| Compound | Symmetry | System | Method | Remark | Result |
|---|---|---|---|---|---|
| calcium monosilicide | Cmcm | Oᵢ-V_{Ca} complex, in a hole beside the vacant site | r²SCAN | - | Ω_rel (supercell size: 192 sites) 3.7 Å3; distance from the point-defect atom to the closest silicon atom 1.70 Å; O–vacancy-centre distance 3.49 Å; net atomic charge of the O defect atom from Bader analysis -1.64 e |
| beta-silicon carbide | - | Sc_{Si} defect, lowest formation energy configuration for each q | HSE06 | not checked against measurements | relaxation volume in charge state -1 with the Fermi level at the valence band maximum 10.1 Å3; defect relaxation volume in charge state -1 at E_F = E_CBM 10.5 Å3; slope of defect formation energy vs. (001) biaxial tensile strain, charge state -1, Fermi level at VBM -194 meV/%; ∂E_form/∂ε for [110] uniaxial loading with free lateral relaxation, tensile strain positive, charge -1, Fermi energy at the VBM -103 meV/% |
| dinickel silicide | Pnma | bromine interstitial migration, Br kicks out a host Si in its rest configuration, highest-energy saddle point for 3D diffusion, 7×Ni and 2×Si around Br, displaced host Si and Ni | r²SCAN | rough, from a coarse k-mesh | Ω_rel 29.7 Å3 |
| monoclinic gallium oxide | - | Ge_{Ga}-Zn_{Ga} complex, lowest formation energy configuration for each q | DD-r2SCAN | not checked against measurements | relaxation volume ΔV_rel of the 0 charge state 1.4 Å3; biaxial strain coefficient of the formation energy, (001) plane, tensile strain positive, charge state q = 0 -26 meV/%; slope of defect formation energy vs. axial tensile strain, uniaxial stress in the [100] direction, q = 0 -8 meV/% |
| alpha-alumina | - | C_{O}-Si_{Al} complex, lowest formation energy configuration for each q | r²SCAN | not checked against measurements | relaxation volume in charge state -1 with the Fermi level at the valence band maximum 5.0 Å3; defect relaxation volume in charge state -1 at E_F = E_CBM -3.0 Å3; slope of defect formation energy vs. (001) biaxial tensile strain, charge state -1, Fermi level at VBM -220 meV/%; rate of change of the formation energy with uniaxial-stress tensile strain along [100], q = -1, Fermi energy at the valence band edge, lowest value over orientations -92 meV/%; strain coefficient of the formation energy (tension positive) for uniaxial loading along [100] with free lateral relaxation, most positive over orientations, charge -1, Fermi level at E_V -58 meV/% |
| gallium arsenide | - | Sb_{Ga} defect, lowest formation energy configuration for each q | DD-r2SCAN | - | relaxation volume ΔV_rel of the 0 charge state 21.3 Å3; biaxial strain coefficient of the formation energy, (001) plane, tensile strain positive, charge state q = 0 -114 meV/%; slope of defect formation energy vs. axial tensile strain, uniaxial stress in the [110] direction, q = 0 -56 meV/% |
| nickel disilicide | Fm-3m | one extra Al atom, having replaced one Si by kick-out, that Si pushed off its site | r²SCAN | the real crystal may never be dilute in its defects | Ω_rel (supercell size: 192 sites) 23.7 Å3; distance from the point-defect atom to the closest nickel atom 2.33 Å; net atomic charge of the Al defect atom from Bader analysis 2.13 e |
| HfSiO4 | I41/amd | La on Hf's site next to P on Si's site, in its lowest form at each charge | r²SCAN | not checked against measurements | relaxation volume in charge state -2 with the Fermi level at the valence band maximum 23.1 Å3; defect relaxation volume in charge state -2 at E_F = E_CBM 15.2 Å3; slope of defect formation energy vs. (001) biaxial tensile strain, charge state -2, Fermi level at VBM -372 meV/%; rate of change of the formation energy with uniaxial-stress tensile strain along [100], q = -2, Fermi energy at the valence band edge, lowest value over orientations -178 meV/%; strain coefficient of the formation energy (tension positive) for uniaxial loading along [100] with free lateral relaxation, most positive over orientations, charge -2, Fermi level at E_V -175 meV/% |